Simulation summary

Q: What does B1WC give for PtS-type PtO?
A: The calculated smallest direct gap is 0.738 eV.

Task: estimate the DFT-r2SCAN result for tetragonal magnesium silver indium telluride Mg₂AgInTe₄ (I-42m).
Answer: calculated smallest direct gap 1.642 eV

Q: What does DFT-HSE06 give for orthorhombic FrLiHgTeSe (C222₁)?
A: The calculated smallest direct gap is 1.497 eV.

Q: What does rVV10 give for monoclinic indium bromide InBr₂ (C2/m)?
A: The calculated smallest direct gap is 1.756 eV.

Task: estimate the DD-RSH-CAM result for orthorhombic gallium tantalum oxide GaTaO₄ (Cmmm) (uniaxial strain ∥ [010]: +2%).
Answer: calculated smallest direct gap 4.638 eV

Q: What does PBE0+SOC give for CsSnO6I (P312)?
A: The calculated smallest direct gap is 5.152 eV, the shear modulus (Hill average) is 22.54 GPa, the Young's modulus (Hill average) is 59.01 GPa, the elastic constant C11 is 149.4 GPa, the elastic constant C12 is 77.67 GPa and the elastic constant C13 is 15.49 GPa.

Q: What does SCAN0 give for InGaAl2Sb4 (P-42m)?
A: The calculated smallest direct gap is 1.688 eV.

Q: What does DSH give for Hf2ZrTiO8 (Cmm2)?
A: The calculated smallest direct gap is 5.340 eV.